First-principles data

| formula | symmetry | theory | remark | result |
|---|---|---|---|---|
| Ni5Al3 | Cmmm | SCAN | - | N(E) within ~0.2 eV of E_F 0.465 states/eV per atom |
| Sr2BaBN3 | P4/mmm | PET-OMAD-S (machine-learned potential) | without LO-TO splitting | ω_max(Γ) 1628 cm^-1 |
| ScWN3 | Pmc21 | hybrid DFT (HSE06) | - | calculated smallest direct gap 2.889 eV |
| Mg2CoZn2Cu | C2/m | r2SCAN-L | - | formation energy per atom -0.11 eV per atom |
| BaPdO3 | R-3 | DFT (r2SCAN) | - | calculated density 6.278 g/cm³; ⟨d_NN⟩ 2.118 angstrom; cell parameter a 5.583 angstrom; unit-cell edge length c 17.15 angstrom; mean distance between the barium site and the 6 closest atoms 2.693 angstrom |
| KF2 | R-3m | DFT (PBEsol) | without LO-TO splitting | ω_max(Γ) 543 cm^-1 |
| KAgTiF6 | P312 | BLYP | without LO-TO splitting | ω_max(Γ) 557 cm^-1 |
| Cd7S2Te5 | R3m | DFT (PBEsol) | doubtful: the gap is so narrow that the bands may be crossed or inverted | calculated band gap 0.13 eV |